DFT results

Crystal	Symmetry	Case	Functional	Remark	Result
monoclinic AuAsSe	P21/m	-	LDA	-	density of states within about 0.2 eV of the Fermi energy 0.396 states/eV per atom
monoclinic CuAsSe4	C2/m	[100]–[010] shear strain: +3.6%	PBEsol	-	density of states within about 0.2 eV of the Fermi energy 0.519 states/eV per atom; strain-induced change in total energy 1.177 meV atom⁻¹; shearing stress (τ) 0.485 GPa
tetragonal Ru2HfGe2	I4/mmm	-	PBEsol	-	density of states within about 0.2 eV of the Fermi energy 0.372 states/eV per atom
rhombohedral Zn6Sn	R-3m	-	optB88-vdW	-	density of states within about 0.2 eV of the Fermi energy 0.308 states/eV per atom
tetragonal TaPt6Sn	P4/mmm	-	HSE06	-	density of states within about 0.2 eV of the Fermi energy 0.379 states/eV per atom
monoclinic TiZrSe2Te2	C2/m	-	r²SCAN+D3(BJ)	-	density of states within about 0.2 eV of the Fermi energy 0.232 states/eV per atom; arithmetic mean of the Voigt and Reuss shear moduli 21.83 GPa; E_VRH 52.75 GPa; Voigt-Reuss-Hill Poisson ratio ν_VRH 0.208
Sc2Ag2Cu2InSn	P-4m2	-	LDA	-	density of states within about 0.2 eV of the Fermi energy 0.229 states/eV per atom
monoclinic Ta2Ru	C2/m	+1.2% strain applied along the [100] axis	HSE06	-	density of states within about 0.2 eV of the Fermi energy 0.480 states/eV per atom; strain-induced change in total energy 1.759 meV atom⁻¹; σ_uniaxial (tensile > 0) 2.746 GPa
orthorhombic Zr3TiTa2Ge4	Amm2	-	rev-vdW-DF2	-	density of states within about 0.2 eV of the Fermi energy 0.459 states/eV per atom
orthorhombic VRhCoNi	Pmmm	lattice parameters set to VRhCoPt values	PBEsol	doubtful	density of states within about 0.2 eV of the Fermi energy 0.722 states/eV per atom; mean Fermi speed 2.471 10⁵ m/s; spin polarisation near the Fermi level -66.77 %; maximum spin magnetic moment on a single atom 1.069 μB; magnetocrystalline anisotropy energy (MAE, easy axis positive) 0.026 meV atom⁻¹; magnetocrystalline anisotropy energy per unit volume (positive values favor an easy axis) 0.321 MJ/m³
Ru2AgCu3	Amm2	+3% uniaxial strain along [001]	rMS-RPBEl	-	density of states within about 0.2 eV of the Fermi energy 1.120 states/eV per atom
tetragonal HfZrNi2Si4	P4mm	-	r²SCAN+SOC	-	density of states within about 0.2 eV of the Fermi energy 0.572 states/eV per atom
tetragonal Ta5Mn4Ni	P4/mmm	-	PBEsol	-	density of states within about 0.2 eV of the Fermi energy 0.613 states/eV per atom; arithmetic mean of the Voigt and Reuss shear moduli 87.77 GPa; E_VRH 235.8 GPa; elastic stiffness c11 425.6 GPa; elastic stiffness c12 147.1 GPa; elastic stiffness c13 188.5 GPa
monoclinic SnSi7C2	Cm	-	rVV10	-	density of states within about 0.2 eV of the Fermi energy 0.037 states/eV per atom
trigonal LiYbAg2Sb2	P-3m1	-	v2-sregTM	-	density of states within about 0.2 eV of the Fermi energy 0.102 states/eV per atom
La2PdAl	P4/mmm	-	WC	-	density of states within about 0.2 eV of the Fermi energy 0.873 states/eV per atom; mean Fermi speed 4.270 10⁵ m/s
cubic TaRu2In	Fm-3m	-	LDA (VWN)	doubtful: the average over energy may be far from the value at the Fermi level itself, and can even change the other way	density of states within about 0.2 eV of the Fermi energy 0.172 states/eV per atom
hexagonal LuZnGe	P63/mmc	-	rev-vdW-DF2	-	density of states within about 0.2 eV of the Fermi energy 0.472 states/eV per atom
orthorhombic Pd3Te2	Cmcm	-	r²SCAN	-	density of states within about 0.2 eV of the Fermi energy 0.557 states/eV per atom
rhombohedral Cu6Pb	R-3m	-	PBEsol	-	density of states within about 0.2 eV of the Fermi energy 0.295 states/eV per atom
orthorhombic Mo5Sn	Cmmm	-	PBEsol	-	density of states within about 0.2 eV of the Fermi energy 0.912 states/eV per atom
rhombohedral Pd3Cu2AgIn2	R3m	-	optB88-vdW	-	density of states within about 0.2 eV of the Fermi energy 0.354 states/eV per atom
rhombohedral Ti2V2C3N	R-3m	-	HSE06	-	density of states within about 0.2 eV of the Fermi energy 0.315 states/eV per atom
C11b NbSi2	I4/mmm	+2.25% shear strain between [100] and [001]	MGGAC	-	density of states within about 0.2 eV of the Fermi energy 0.279 states/eV per atom; mean Fermi speed 7.497 10⁵ m/s
In2GaS	Cmcm	-2% biaxial strain in the (010) plane	PBEsol	-	density of states within about 0.2 eV of the Fermi energy 0.362 states/eV per atom; average of the two in-plane principal stresses (tension taken as positive) -1.706 GPa
CaTaO2	C2/m	-	vdW-DF-C09	-	density of states within about 0.2 eV of the Fermi energy 0.256 states/eV per atom; mean Fermi speed 6.542 10⁵ m/s
Fe2Al2Si	P-3m1	-	LDA	-	density of states within about 0.2 eV of the Fermi energy 0.796 states/eV per atom
tetragonal Au2CuSn	P4/mmm	-	r²SCAN	-	density of states within about 0.2 eV of the Fermi energy 0.295 states/eV per atom; mean Fermi speed 10.94 10⁵ m/s
orthorhombic Ni2Cu3	Immm	-	PBEsol	-	density of states within about 0.2 eV of the Fermi energy 1.018 states/eV per atom; spin polarisation near the Fermi level -12.23 %; arithmetic mean of the Voigt and Reuss shear moduli 76.30 GPa; E_VRH 202.3 GPa; maximum spin magnetic moment on a single atom 0.066 μB; Voigt-Reuss-Hill Poisson ratio ν_VRH 0.326
rhombohedral TlRhSe2	R-3m	-	LDA	-	density of states within about 0.2 eV of the Fermi energy 0.468 states/eV per atom; mean Fermi speed 3.897 10⁵ m/s
monoclinic K4Au4SnPb	C2	-	MS-PBEl	-	density of states within about 0.2 eV of the Fermi energy 0.284 states/eV per atom
Ba6CdBiSb	P-6	-	HSE06	-	density of states within about 0.2 eV of the Fermi energy 0.396 states/eV per atom